W2Al (P-3m1) by PBE → total magnetic moment per atom 0.00 Bohr magnetons per atom
Cs2PdAs2 (Cmcm) by r²SCAN → total magnetic moment per atom 0.00 Bohr magnetons per atom
TiIF3 (P4/nmm) by r²SCAN+D4 → total magnetic moment per atom 0.00 Bohr magnetons per atom
Ti7B10N2 (R-3m) by PBE → total magnetic moment per atom 0.00 Bohr magnetons per atom